zinc-blende InP in F-43m, Ga on In's site
functional: DD-RSH-CAM
distance from the Ga atom to its nearest neighbour, P (charge 0): 2.41 Å
displacement of the Ga atom from the lattice site (charge 0): 0.01 Å

zinc-blende BP in F-43m, Ga on the B site
functional: HSE06
distance from the Ga atom to its nearest neighbour, P (charge 0): 2.18 Å
displacement of the Ga atom from the lattice site (charge 0): 0.02 Å